{"formula": "unmodified palladium (111)", "case": "ordered monolayer of the phosphonic acid C12H27O3P (R-PO(OH)2 → RPO3H* + ½ H2, R = dodecyl)", "xc": "BEEF-vdW on rev-vdW-DF2 geometries", "remark": "not checked against measurements; r2SCAN+rVV10's magnetism here may be an artefact; a small difference, which magnifies errors; at one density or more, without spin, though the layer may be magnetic", "ΔE_rxn per additional molecule for a coverage change from 3.81 to 4.36 nm⁻² (exothermic if negative) [eV]": -0.1, "ΔE_rxn per additional molecule for a coverage change from 4.36 to 5.09 nm⁻² (exothermic if negative) [eV]": 0.9}
{"formula": "β-Ga2O3", "case": "Li_Ga–C_O center, charge +2, at a 6-fold site of Ga, 3-fold site of O and a 4-fold site of O, C1 symmetry, atom: the defect's Li, with 4 O and 1 C as neighbours", "xc": "r²SCAN", "remark": "the structure may be metastable in r2SCAN", "on-site force constant along the stiffest axis (all other atoms fixed) [eV/Å²]": 8.76, "on-site force constant along the intermediate principal axis (all other atoms fixed) [eV/Å²]": 7.78, "smallest eigenvalue of the on-site force-constant matrix with all other atoms held fixed [eV/Å²]": 2.84}
{"formula": "3C-SiC (space group F-43m) doped with 1.5×10²¹ cm⁻³ Be occupying 3.12% of the C sites", "case": "periodic dopant array, charge state q = 0, cell fixed to the undoped r2SCAN lattice, local symmetry -42m, no SOC", "xc": "TASK on r2SCAN geometries", "remark": "not checked against measurements; another form is close in energy, and other methods may prefer it; the valence band edge is ill-defined", "computed mean position of the lowest impurity band in the minority spin channel within the gap above E_VBM [eV]": 0.98, "computed E_IB,bottom − E_V for the lowest minority-spin impurity band in the gap [eV]": 0.72, "computed E_top − E_VBM of the lowest minority-spin in-gap impurity band [eV]": 1.26, "occupation of the lowest in-gap minority-spin impurity band [%]": 100, "percentage of the lowest minority-spin impurity band in the gap residing on Be [%]": 25, "contribution of the neighbors of Be to the lowest minority-spin impurity band in the gap [%]": 29}
{"formula": "alpha-Al2O3", "sg": "R-3c", "case": "Be on Al's site, charge 0, spin 1/2, about C1 symmetry, nucleus: Be with 3 O at 1.59 to 1.61 Å, part of the defect, 2.74 Å from the atom with the most spin", "xc": "r2SCAN on HSE06 geometries", "isotropic hyperfine coupling constant for ⁹Be [MHz]": 0.28, "dipolar hyperfine coupling constant T of ⁹Be (A∥ = a_iso + 2T) [MHz]": -0.38, "beryllium-9 nuclear quadrupole coupling constant (NQCC) [MHz]": 1.90, "site spin magnetisation (Voronoi-cell integration) [electrons]": -0.002}
{"formula": "a-SiO_x with x = 1.5 (simulation cell: Si44O66)", "case": "reaction Si-O + HCl → Si-Cl + H-O of one molecule with one Si-O bond, at one 1.66 Å bond picked for a low transition state, with the attacked Si bonded to 3 O and 1 Si, and the leaving O to 2 Si at an angle of 121° to the bond, at the transition state", "xc": "r2SCAN+rVV10", "remark": "the glass is a bond-switching model; a higher saddle may lie on the way", "Bader effective charge of the Si being attacked [e]": 2.05, "partial charge (Bader) on the leaving O [e]": -1.46, "Bader charge of the molecule-derived Cl [e]": -0.75, "q_Bader(transferred H) [e]": 0.65}
{"formula": "elementary step AlHCl* → AlCl* + H* at the Al/Ru-terminated (110) surface of RuAl", "xc": "r2SCAN+rVV10//rev-vdW-DF2", "remark": "the same calculation in rev-vdW-DF2 missed its lab check; the slab's lower magnetic state isn't used; the top lies below the separated reactants or products", "E_a from the adsorbed reactant [eV]": 0.04}
{"formula": "SiH3N(CH3)2* ⟶ SiH2N(CH3)2* + H* on a 19.1 nm⁻² Ir-precovered, Si-terminated IrSi(011) surface (b < a < c)", "case": "in-plane cell area 1.57 nm²", "xc": "harmonic transition-state theory on r2SCAN+rVV10//rev-vdW-DF2", "remark": "the same calculation in rev-vdW-DF2 missed its lab check on clean surfaces' barriers; it may split as it lands; the saddle is mainly another motion than the bond's breaking; may be too fast, as any rise to the separated fragments isn't counted", "decadic logarithm of the forward rate coefficient in s⁻¹ at 200 °C": 11.9, "decadic logarithm of the forward rate coefficient in s⁻¹ at 300 °C": 11.9, "decadic logarithm of the forward rate coefficient in s⁻¹ at 400 °C": 12.0}
{"formula": "galena (PbS)", "sg": "#225", "case": "K_Pb", "xc": "DD-RSH-CAM", "remark": "this method missed its lab check", "most positive stable charge [e]": 0.00, "q_min (lowest stable charge state) [e]": -1}
{"formula": "bare anatase TiO2(101) slab", "case": "ordered monolayer of the carboxylic acid C12H24O3 (R-COOH → RCOO* + H*, R = 11-hydroxyundecyl, H* on a surface anion), 1-molecule cell, 2.58 molecules/nm²", "xc": "BEEF-vdW on rev-vdW-DF2 geometries", "remark": "this kind of calculation missed its lab check; such changes were mostly too negative", "ΔΦ (vacuum level shift, no band bending) [eV]": -1.19}
{"formula": "hydroxylated (0001) surface of wurtzite-type ZnO, bearing 5.6 bridging OH groups per square nanometre", "case": "reaction O-ZnMe* + H2O → O-Zn(OH)* + CH4 (co-reactant's ligand exchange; following O-H* + ZnMe2 → O-ZnMe* + CH4; the grafted Zn is bonded to one O and one OH of the surface), A = 1.08 nm² per surface cell", "xc": "transition-state theory on rev-vdW-DF2//r2SCAN+rVV10", "remark": "r2SCAN+rVV10 missed its lab check on barriers; a lower path may exist; the barrier may be largely the molecule's release from another site; the polar slab has an unscreened field", "log10 k_ads→TS (k in s⁻¹) at 400 °C": 3.6}
{"formula": "a-In-Zn-O (cation ratio In:Zn = 1:1)", "case": "In atom (bonded to 6 O; 2.65 Å from the defect) at interstitial H (charge +1; as a hydroxyl; nearest metals Zn at 2.5 Å, In at 2.6 Å, In at 2.6 Å, In at 2.7 Å and In at 3.1 Å)", "xc": "LAK on r2SCAN geometries", "remark": "such values missed their lab check, which had only other elements; a learned potential made the glass; includes a lasting rearrangement of the glass", "¹¹⁵In NMR quadrupolar coupling parameter C_Q [MHz]": -161}
{"formula": "clean Si0.5Ge0.5(001)-(2×1) surface", "case": "band of the scissor of SiH2 bonded to two Si (mixed with the antisymmetric deformation of SiH3 bonded to Si; one mode per cell) at the reacting site after the step Si2H6(g) → Si2H5* + H* (at the two atoms of one dimer (bare Si and bare Si)), in-plane cell area of 2.5 nm²", "xc": "r2SCAN+rVV10", "remark": "not checked against measurements; the product may have lower forms", "absolute IR intensity A per cell (E-field perpendicular to the surface) [km/mol]": 5.2}